DFT-r2SCAN predicts that Sc3Tl2InS6 in C2/m (remark: doubtful) has an electron effective mass of 0.83 m_e.